Calculated properties

r2SCAN predicts that an O atom (bonded to 4 Zn; 3.57 Å from the defect) at an O vacancy (charge +2; the missing O was bonded to 4 Zn; nearest metals Zn at 2.4 Å, Zn at 2.5 Å, Zn at 2.6 Å, Zn at 2.6 Å and Zn at 3.3 Å) in In-Zn-O in the amorphous phase (In:Zn at. ratio 1:3) (remark: not checked against measurements; a learned potential made the glass; includes a lasting rearrangement of the glass; without the cell's charged background, about 0.2 eV higher per unit of positive charge; with the core hole its sign may differ) has an initial-state O 1s core-level shift (CLS) from the mean O binding energy in the defect-free film of 0.07 eV and an O 1s BE shift (initial state only, same atom, defective minus pristine) of 0.00 eV.

r2SCAN gives an O atom (bonded to 3 In; to 3 In and 1 Zn without the defect; 2.15 Å from the defect) at interstitial H (charge -1; as a hydroxyl; nearest metals Zn at 2.6 Å, In at 2.6 Å, Zn at 3.0 Å, In at 3.0 Å and In at 3.2 Å) in In-Ga-Zn oxide (amorphous, 5:1:3 metal atomic ratio) (remark: not checked against measurements; a learned potential made the glass; it may ionize in a larger cell; metals trap two of the electrons, and in HSE06 such forms are almost never as stable as charge +1; includes a lasting rearrangement of the glass; without the cell's charged background, about 0.2 eV higher per unit of positive charge; with the core hole its sign may differ) an initial-state O 1s core-level shift (CLS) from the mean O binding energy in the defect-free film of -0.50 eV and an O 1s BE shift (initial state only, same atom, defective minus pristine) of -0.28 eV.

r2SCAN gives an O atom (bonded to 3 In; to 4 In without the defect; 2.49 Å from the defect) at interstitial H (charge -1; as a hydroxyl; nearest metals Zn at 2.4 Å, Zn at 2.6 Å, In at 2.7 Å, In at 2.7 Å and Zn at 2.8 Å) in amorphous In-Ga-Zn oxide (In:Ga:Zn = 2:1:3) (remark: not checked against measurements; a learned potential made the glass; it may ionize in a larger cell; metals trap two of the electrons, and in HSE06 such forms are almost never as stable as charge +1; includes a lasting rearrangement of the glass; without the cell's charged background, about 0.2 eV higher per unit of positive charge; with the core hole its sign may differ) an initial-state O 1s core-level shift (CLS) from the mean O binding energy in the defect-free film of -0.47 eV and an O 1s BE shift (initial state only, same atom, defective minus pristine) of -0.54 eV.

r2SCAN predicts that an O atom (bonded to 1 In and 3 Zn; 3.13 Å from the defect) at interstitial H (charge -1; as a hydroxyl; nearest metals Zn at 2.4 Å, Ga at 2.5 Å, Zn at 2.6 Å, In at 2.8 Å and In at 3.0 Å) in amorphous In-Ga-Zn oxide (In:Ga:Zn = 5:1:6) (remark: not checked against measurements; a learned potential made the glass; it may ionize in a larger cell; metals trap two of the electrons, and in HSE06 such forms are almost never as stable as charge +1; without the cell's charged background, about 0.2 eV higher per unit of positive charge; with the core hole its sign may differ) has an initial-state O 1s core-level shift (CLS) from the mean O binding energy in the defect-free film of 0.23 eV and an O 1s BE shift (initial state only, same atom, defective minus pristine) of -0.06 eV.

r2SCAN predicts that an O atom (bonded to 3 Ga; 1.92 Å from the defect) at an O vacancy (charge +2; the missing O was bonded to 3 Ga; nearest metals Ga at 1.7 Å, Ga at 2.1 Å, Ga at 2.2 Å, Ga at 2.4 Å and Ga at 3.2 Å) in In-Ga-O in the amorphous phase (In:Ga at. ratio 1:5) (remark: not checked against measurements; a learned potential made the glass; without the cell's charged background, about 0.2 eV higher per unit of positive charge; with the core hole its sign may differ) has an initial-state O 1s core-level shift (CLS) from the mean O binding energy in the defect-free film of -0.22 eV and an O 1s BE shift (initial state only, same atom, defective minus pristine) of -0.30 eV.

r2SCAN predicts that an O atom (bonded to 3 In and 1 Zn; 3.94 Å from the defect) at an O vacancy (charge 0; the missing O was bonded to 2 In, 1 Ga and 1 Zn; nearest metals Ga at 1.7 Å, In at 2.0 Å, In at 2.2 Å, Zn at 2.2 Å and Zn at 3.1 Å) in In-Ga-Zn oxide (amorphous, 2:1:1 metal atomic ratio) (remark: not checked against measurements; a learned potential made the glass; it may ionize in a larger cell; with the core hole its sign may differ) has an initial-state O 1s core-level shift (CLS) from the mean O binding energy in the defect-free film of -0.21 eV and an O 1s BE shift (initial state only, same atom, defective minus pristine) of -0.02 eV.

r2SCAN predicts that an O atom (bonded to 1 In, 1 Ga and 2 Zn; to 1 In, 1 Ga and 1 Zn without the defect; 3.72 Å from the defect) at interstitial H (charge +1; as a hydroxyl; nearest metals Ga at 2.4 Å, Zn at 2.4 Å, Zn at 2.6 Å, Zn at 2.9 Å and Zn at 3.2 Å) in InGaZnO4 (amorphous, quench rate = 270 K/ps) (remark: not checked against measurements; a learned potential made the glass; without the cell's charged background, about 0.2 eV higher per unit of positive charge; with the core hole its sign may differ) has an initial-state O 1s core-level shift (CLS) from the mean O binding energy in the defect-free film of 0.47 eV and an O 1s BE shift (initial state only, same atom, defective minus pristine) of 0.80 eV.

r2SCAN gives an O atom (bonded to 2 In and 1 Ga; 3.89 Å from the defect) at interstitial H (charge -1; as H on metal; nearest metals Zn at 1.8 Å, In at 1.9 Å, Zn at 2.5 Å, In at 2.7 Å and Ga at 3.3 Å) in In-Ga-Zn oxide (amorphous, 3:1:2 metal atomic ratio) (remark: not checked against measurements; a learned potential made the glass; usually not the lowest form at this charge; includes a lasting rearrangement of the glass; without the cell's charged background, about 0.2 eV higher per unit of positive charge; with the core hole its sign may differ) an initial-state O 1s core-level shift (CLS) from the mean O binding energy in the defect-free film of -0.31 eV and an O 1s BE shift (initial state only, same atom, defective minus pristine) of 0.01 eV.

r2SCAN gives an O atom (bonded to 3 Ga; 3.62 Å from the defect) at an O vacancy holding two H (charge +2; as one H on metal and a hydroxyl; the missing O was bonded to 4 Ga; nearest metals Ga at 1.8 Å, Ga at 2.0 Å, Ga at 2.2 Å, Ga at 2.2 Å and Ga at 3.3 Å) in amorphous In-Ga oxide (In:Ga = 1:2) (remark: not checked against measurements; a learned potential made the glass; without the cell's charged background, about 0.2 eV higher per unit of positive charge; with the core hole its sign may differ) an initial-state O 1s core-level shift (CLS) from the mean O binding energy in the defect-free film of 0.62 eV and an O 1s BE shift (initial state only, same atom, defective minus pristine) of 0.13 eV.

PBEsol on HSE06 geometries gives the model's only O atom bonded to two Zn and one In in the amorphous InGa3Zn2O8 in a stack of a-HfO2 on a-InGa3Zn2O8 (remark: atoms' shifts narrowly missed their lab check; one small model of the interface) an initial-state O 1s BE shift vs. the mean BE inside a-InGa3Zn2O8 of -0.57 eV.

r2SCAN predicts that an O atom (bonded to 1 In, 2 Ga and 1 Zn; 3.65 Å from the defect) at an O vacancy (charge +2; the missing O was bonded to 1 Ga and 3 Zn; nearest metals Zn at 2.1 Å, Zn at 2.4 Å, Ga at 2.5 Å, Ga at 2.9 Å and Zn at 3.2 Å) in In-Ga-Zn oxide (amorphous, 1:3:6 metal atomic ratio) (remark: not checked against measurements; a learned potential made the glass; the structure isn't a minimum in HSE06; includes a lasting rearrangement of the glass; without the cell's charged background, about 0.2 eV higher per unit of positive charge; with the core hole its sign may differ) has an initial-state O 1s core-level shift (CLS) from the mean O binding energy in the defect-free film of 0.78 eV and an O 1s BE shift (initial state only, same atom, defective minus pristine) of 0.21 eV.

r2SCAN gives an O atom (bonded to 1 In and 3 Zn; 3.81 Å from the defect) at an O vacancy holding one H (charge +1; as H on metal; the missing O was bonded to 1 In, 1 Ga and 1 Zn; nearest metals In at 1.8 Å, Zn at 2.5 Å, Ga at 2.6 Å, In at 3.2 Å and Zn at 3.4 Å) in In-Ga-Zn oxide (amorphous, 1:1:4 metal atomic ratio) (remark: not checked against measurements; a learned potential made the glass; without the cell's charged background, about 0.2 eV higher per unit of positive charge; with the core hole its sign may differ) an initial-state O 1s core-level shift (CLS) from the mean O binding energy in the defect-free film of -0.20 eV and an O 1s BE shift (initial state only, same atom, defective minus pristine) of -0.04 eV.

r2SCAN predicts that an O atom (bonded to 1 In and 3 Zn; 3.12 Å from the defect) (the lower in shift of 2 such) at an O vacancy (charge 0; the missing O was bonded to 3 In; nearest metals In at 1.8 Å, In at 1.9 Å, In at 2.3 Å, Zn at 3.1 Å and Zn at 3.2 Å) in In-Zn-O in the amorphous phase (In:Zn at. ratio 1:5) (remark: not checked against measurements; a learned potential made the glass; with the core hole its sign may differ) has an initial-state O 1s core-level shift (CLS) from the mean O binding energy in the defect-free film of -0.24 eV and an O 1s BE shift (initial state only, same atom, defective minus pristine) of -0.01 eV.

r2SCAN predicts that an O atom (bonded to 3 Ga; 3.16 Å from the defect) at interstitial H (charge -1; as H on metal; nearest metals Ga at 1.5 Å, Ga at 2.7 Å, Ga at 2.9 Å, Ga at 3.1 Å and Ga at 3.4 Å) in amorphous Ga2O3 (remark: not checked against measurements; a learned potential made the glass; usually not the lowest form at this charge; without the cell's charged background, about 0.2 eV higher per unit of positive charge; with the core hole its sign may differ) has an initial-state O 1s core-level shift (CLS) from the mean O binding energy in the defect-free film of 0.22 eV and an O 1s BE shift (initial state only, same atom, defective minus pristine) of 0.00 eV.

r2SCAN predicts that an O atom (bonded to 2 In and 2 Ga; 3.77 Å from the defect) at interstitial H (charge -1; as a hydroxyl; nearest metals Ga at 2.4 Å, Zn at 2.6 Å, Zn at 2.6 Å, In at 2.8 Å and Ga at 2.9 Å) in amorphous In-Ga-Zn oxide (In:Ga:Zn = 2:2:1) (remark: not checked against measurements; a learned potential made the glass; it may ionize in a larger cell; metals trap two of the electrons, and in HSE06 such forms are almost never as stable as charge +1; without the cell's charged background, about 0.2 eV higher per unit of positive charge; with the core hole its sign may differ) has an initial-state O 1s core-level shift (CLS) from the mean O binding energy in the defect-free film of 0.35 eV and an O 1s BE shift (initial state only, same atom, defective minus pristine) of -0.06 eV.

r2SCAN gives an O atom (bonded to 2 In and 2 Ga; 3.84 Å from the defect) at an O vacancy holding one H (charge -1; as H on metal; the missing O was bonded to 1 In and 2 Ga; nearest metals Ga at 1.8 Å, Ga at 1.8 Å, In at 2.1 Å, Ga at 3.6 Å and Ga at 3.6 Å) in In-Ga-Zn oxide (amorphous, 2:3:1 metal atomic ratio) (remark: not checked against measurements; a learned potential made the glass; it may ionize in a larger cell; metals trap two of the electrons, and in HSE06 such forms are almost never as stable as charge +1; without the cell's charged background, about 0.2 eV higher per unit of positive charge; with the core hole its sign may differ) an initial-state O 1s core-level shift (CLS) from the mean O binding energy in the defect-free film of 0.43 eV and an O 1s BE shift (initial state only, same atom, defective minus pristine) of -0.21 eV.